## SrMnTeO6 [P312]
r2SCAN+U results
band gap pressure coefficient: 29.0 meV/GPa
computed derivative of the band gap with respect to ln V: -2.92 eV
computed volume deformation potential of the minimum direct band gap: -3.11 eV
d ln M/d ln V: 0.28
K: 101 GPa

## In4SnS8 [R3m]
DFT-r2SCAN results
band gap pressure coefficient: 76.3 meV/GPa
computed derivative of the band gap with respect to ln V: -4.27 eV
computed volume deformation potential of the minimum direct band gap: -4.38 eV
K: 55.9 GPa